TiN(100) surface, no adsorbates or surface termination groups, reaction SiH2(NEt2)2 → SiH2(NEt2)* + NEt2* (dissociative adsorption), 1.16 nm² slab cell
functional: r2SCAN+rVV10
remark: crowded by its periodic images; its electronic state is in doubt
net Bader charge of the reacting Ti atom at the saddle point: 1.93 e
net Bader charge of the reacting Si atom at the saddle point: 2.96 e
net Bader charge of the reacting N atom at the saddle point: -1.18 e